Simulation summary

[Bi(NH3)(H2O)7]3+ in water, dodecahedral geometry, singlet state / B3LYP-D4/C-PCM with no outer waters / Bi–N(ammine) bond distance 2.430 Å / shortest Bi–OH2 bond length 2.506 Å / longest Bi–OH2 bond length 2.669 Å